{"formula": "SrPbTi₂O₆", "sg": "Fm3̄m", "xc": "MACE-MPA-0 (machine-learned potential)", "remark": "without LO-TO splitting", "maximum zone-center phonon frequency (no LO-TO splitting) [1/cm]": 779}
{"formula": "MgCu2ZnO4", "sg": "Pm", "xc": "GGA-PBEsol", "calculated energy gap [eV]": 0.00}
{"formula": "L12 LaPd₃", "sg": "Pm3̄m", "xc": "LDA+SOC", "⟨v_F⟩ [10⁵ m/s]": 7.387}
{"formula": "Li₂VCrO₄", "sg": "C2/m", "case": "uniaxial [001] strain of +3%", "xc": "PET-OMat-S (machine-learned potential)", "elastic strain energy [meV/atom]": 5.300, "uniaxial tensile stress (negative in compression) [GPa]": 5.942}
{"formula": "AgSb₃", "sg": "Pm3̄m", "xc": "GGA-PBE", "remark": "doubtful", "⟨v_F⟩ [10⁵ m/s]": 6.929}
{"formula": "BaPd₂PSb", "sg": "P4mm", "xc": "GGA-PBEsol", "remark": "without LO-TO splitting", "maximum zone-center phonon frequency (no LO-TO splitting) [1/cm]": 282}
{"formula": "2H-tungsten telluride", "xc": "rev-vdW-DF2", "Voigt–Reuss–Hill shear modulus [GPa]": 33.31, "modulus of elasticity (Hill average) [GPa]": 78.42, "single-crystal elastic constant C11 [GPa]": 134.2, "single-crystal elastic constant C12 [GPa]": 25.60, "single-crystal elastic constant C13 [GPa]": 11.75, "measured": "WTe2 (Pmn21): Young's modulus = 149.1 GPa (monolayer)"}
{"formula": "copper", "case": "+3% biaxial strain in (110), no Poisson relaxation", "xc": "GGA-PBEsol", "density of states N(E) averaged over approximately E_F ± 0.2 eV [states/eV per atom]": 0.321, "⟨v_F⟩ [10⁵ m/s]": 10.54}
{"formula": "PbBr2", "case": "sheet, +1.2% biaxial strain in its plane", "xc": "MS2", "E_vac − E_CBM [eV]": 4.16}
{"formula": "KInClBr", "sg": "P4mm", "case": "under biaxial strain of +1% in the (100) plane", "xc": "GGA-PBE", "V/N [Å³ per atom]": 30.2}
{"formula": "InBN₂", "sg": "P6̄m2", "xc": "rev-vdW-DF2", "D_calc [g cm⁻³]": 4.399, "mean nearest-neighbour distance [angstrom]": 1.875, "lattice parameter along the a axis [angstrom]": 3.248, "c-axis lattice parameter [angstrom]": 6.348, "In-site bond length averaged over the 3 nearest neighbours [angstrom]": 1.875}
{"formula": "HfVSe₂Te₂", "case": "ultrathin sheet", "xc": "GGA-PBE", "remark": "doubtful", "work function Φ [eV]": 5.17}